Computed values

crystal & symmetry & system & theory & work function [eV] \\
\hline
RuReTa2 (110) surface & Fm-3m & 6.8-Å-thick slab & DFT (PBEsol) & 4.80 \\
Al4Ni3 (110) surface & C2/m & 7.2-Å-thick slab & DFT (PBE) & 4.22 \\
LaAc3 & - & (111) film, about 9 Å thick, with Ag for the outermost Ac & r²SCAN+SOC & 3.01 \\
clinocervantite (SbO2) & - & (001) face, 11.7-Å-thick slab & DFT (PBEsol) & 6.35 \\